Computed values

When trigonal ZrCu2As2 (P-3m1) is calculated with GGA-PBEsol, the bulk modulus is 125 GPa. We ran r2SCAN meta-GGA on trigonal FeInCaF6 (P312) and found that its bulk modulus is 30 GPa. We ran EAM (force field) on orthorhombic CoW2Mo (Ama2) and found that its bulk modulus is 272 GPa. We ran GGA-PBEsol on tetragonal Sn2GaAgBa (I4mm) and found that its bulk modulus is 55 GPa.